First-principles data

Task: estimate the PBEsol result for CdGa₂Se₂Te₂ (space group C2) (remark: doubtful).
Answer: mean electronic relative permittivity 9.268 and long-wavelength refractive index (mean over directions) 3.044

Task: estimate the r²SCAN result for KSe₈ (space group I4/mmm).
Answer: lowest optical phonon at the zone centre (negative if imaginary) -101.8 cm⁻¹